DFT results

[r2SCAN] Ti3MoSiB7 in Cmcm: mass density = 5.22 g/cm^3, ΔE vs. competing phases = 36 meV per atom, cohesive energy of the solid = 6.56 eV atom⁻¹, total density of states (TDOS) at E_F = 0.16 per eV per atom